Task: estimate the TASK on r2SCAN geometries result for AlSb (space group F-43m) doped with 2.7×10²⁰ cm⁻³ Cd occupying 1.56% of the Al sublattice (periodically repeated neutral impurity, at the pure host's r2SCAN+rVV10 lattice constants, SOC not included) (remark: not checked against measurements).
Answer: hole Fermi energy Ev − EF of the undoped host at equal hole density in the rigid-band approximation 0.115 eV and rigid-band DOS at EF of the host at the same p-type carrier concentration 3.5e+21 per eV per cm³